First-principles data

compound, space group, system, theory, result
Nb₂NiSe₂S₄, "C2/m, monoclinic", electrons, HSE06 with spin–orbit coupling, 900 K Seebeck coefficient when doped to 1e+18 carriers per cubic centimeter -6 μV/K; 900 K Seebeck coefficient when doped to 1e+19 carriers per cubic centimeter -6 μV/K; 900 K Seebeck coefficient when doped to 1e+20 carriers per cubic centimeter -6 μV/K; 900 K Seebeck coefficient when doped to 1e+21 carriers per cubic centimeter -7 μV/K
Ag2Se, P212121, electrons, HSE06 with spin–orbit coupling, max. power factor/τ (T = 300 K) 1.4 ×10¹⁰ W/(m K² s); max. power factor/τ (T = 600 K) 2.4 ×10¹⁰ W/(m K² s); max. power factor/τ (T = 900 K) 4.7 ×10¹⁰ W/(m K² s)
Sr₄N₂S, "Cmcm, orthorhombic", -, r2SCAN, specific heat capacity at constant volume cV (T = 298 K) 0.393 J/g·K
Cs₂Co₃S₄, "Ibam, orthorhombic", at 300 K, r2SCAN, 3rd-order/2nd-order force ratio in percent for thermal displacements with classical statistics 23; percentage of the inverse lifetime of heat-carrying phonons due to four-phonon collisions 12; percentage of lattice thermal conductivity from wave-like tunnelling 8